Simulation summary

formula & system & functional & remark & result \\
\hline
A-type lanthanum sesquioxide & H at an interstitial site adjacent to a native O interstitial, charge q = -1, host site O (CN 6, d(O–La) = 2.73 Å) & r2SCAN & - & average Bader charge of 2 La atoms 5.3 Å from the defect center 2.06 e \\
interstitial La atom in sp²-bonded a-BN & q = +1, ensemble mean over amorphous models, lowest-energy site in each & r2SCAN & the glass is a bond-switching model & atoms-in-molecules (AIM) charge on La 2.02 e; spin moment of the whole cell (N↑ − N↓) 0 μ_B \\